We ran PBEsol on HSE06 geometries on La on Hf's site next to interstitial H in HfO2 [Pca21] (charge -1, spin 1/2, about C1 symmetry, nucleus: La with 8 O at 2.26 to 3.02 Å and 1 H at 2.34 Å, part of the defect, 2.34 Å from the atom with the most spin) (remark: this charge is never the stable one; the electron may be partly the host's own) and found that its Voronoi spin population of the atom is 0.012 electrons.
We ran r2SCAN on HSE06 geometries on C on O's site next to Ti on Hf's site in HfZrO4 [Pc] (polar orthorhombic phase, Hf and Zr in alternate (001) planes, charge +1, spin 1/2, on the O site with 2 Hf and 1 Zr at a mean 2.11 Å, about C1 symmetry, nucleus: Hf with 6 O at 2.10 to 2.29 Å and 1 C at 2.29 Å, 2.29 Å from the atom with the most spin) (remark: this charge is never the stable one) and found that its Voronoi spin population of the atom is 0.054 electrons.
When Mg_{Si}-O_{C} in 4H-silicon carbide (4H polytype, charge -1, spin 1/2, on the hexagonal site of C and the quasi-cubic site of Si, about Cs symmetry, nucleus: Si with 3 C at 1.84 Å, with the most spin) is calculated with r2SCAN on HSE06 geometries, the Voronoi spin population of the atom is 0.356 electrons.
When Hf_{Y}-H_{i} in cubic yttrium(III) oxide (charge +1, spin 1/2, on the Y site with 6 O at a mean 2.28 Å, about C1 symmetry, nucleus: Y with 6 O at 2.26 to 2.33 Å and 1 H at 2.41 Å, 2.41 Å from the atom with the most spin) is calculated with hybrid DFT (HSE06) (remark: this charge is never the stable one), the Voronoi spin population of the atom is -0.004 electrons, the spin-up minus spin-down s occupation in the atom's PAW sphere is -0.002 electrons, the p-projected spin magnetization within the atom's PAW sphere is -0.004 electrons, the d-projected spin magnetization within the atom's PAW sphere is -0.004 electrons and the f-orbital spin population in the atom's PAW sphere is 0.003 electrons.
We ran hybrid DFT (HSE06) on Pt_{Si}-Na_{i} in diamond cubic silicon [No. 227] (charge 0, spin 1/2, about C1 symmetry, nucleus: Si with 1 Pt at 2.32 Å and 3 Si at 2.33 to 2.38 Å, 2.32 Å from the atom with the most spin) (remark: the ground state is unsure) and found that its Voronoi spin population of the atom is 0.112 electrons, its spin-up minus spin-down s occupation in the atom's PAW sphere is 0.007 electrons, its p-projected spin magnetization within the atom's PAW sphere is 0.035 electrons and its d-projected spin magnetization within the atom's PAW sphere is 0.003 electrons.
When Bi_{Ge}-P_{Ge} in alpha-germanium (at the measured lattice, charge +1, spin 1/2, about Cs symmetry, nucleus: Ge with 3 Ge at 2.42 to 2.44 Å and 1 Bi at 2.70 Å, 4.52 Å from the atom with the most spin, mean of 2 alike) is calculated with hybrid DFT (HSE06) (remark: this charge is never the stable one), the Voronoi spin population of the atom is 0.094 electrons, the spin-up minus spin-down s occupation in the atom's PAW sphere is 0.006 electrons, the p-projected spin magnetization within the atom's PAW sphere is 0.043 electrons and the d-projected spin magnetization within the atom's PAW sphere is 0.001 electrons.